Pca2_1 ZrO₂ (010) slab in vacuum (6 cation layers), polarization along c, H₂O adsorbed on both sides, 4 per side per 27 Å² surface cell by PBEsol on r2SCAN+rVV10 geometries (remark: not checked against measurements) → E_form from bulk monoclinic P21/c and free molecular H₂O at 0 K -226.2 meV per cation, ΔE_bulk of the parent phase relative to the m-phase (P21/c) 52.3 meV per cation
isolated slab with 6 metal-atom layers built from bulk antipolar Pbca HfO₂ in the (001) orientation, planes indexed using lattice constants 10.0, 5.2, 5.0 Å, after adsorption of 5 H₂O on each face of the 52 Å² cell by r2SCAN on r2SCAN+rVV10 geometries (remark: not checked against measurements) → E_form from bulk monoclinic P21/c and free molecular H₂O at 0 K -21.6 meV per cation, ΔE_bulk of the parent phase relative to the m-phase (P21/c) 44.1 meV per cation
vacuum-separated Hf₀.₅Zr₀.₅O₂ (-101) slab containing 8 cation layers and constructed from the monoclinic structure (space group P21/c), interleaved Hf and Zr planes, top and bottom surfaces each with 1 H₂O adsorbed per 35 Å² cell by r2SCAN+rVV10 (remark: not checked against measurements) → E_form from bulk monoclinic P21/c and free molecular H₂O at 0 K 247.9 meV per cation